According to r2SCAN, MnNiP [P-62m] has a density of states N(E) averaged over approximately EF ± 0.2 eV of 0.608 states/eV per atom, a spin polarization P close to the Fermi level of -11.32 % and a largest atomic spin magnetic moment of 2.981 μB.

According to PBE, PtRuO4 [Cmmm] has a density of states N(E) averaged over approximately EF ± 0.2 eV of 0.614 states/eV per atom.

According to PBEsol, Al2Cu4Pt [R3m] (+1.6% [0001] uniaxial strain, lateral dimensions fixed) has a density of states N(E) averaged over approximately EF ± 0.2 eV of 0.337 states/eV per atom, an elastic strain energy of 2.025 meV/atom and a uniaxial stress (tension positive) of 3.498 GPa.

According to PBE, Ru3PdSiGe3 [Pm] has a density of states N(E) averaged over approximately EF ± 0.2 eV of 0.460 states/eV per atom.